## In3 Pd2 in P4/mbm, no. 127, (100) slab, film 3.6 angstroms in thickness
HSE06 results
remark: doubtful: it includes the strain energy of another functional's geometry
specific surface energy: 1.0 J m⁻²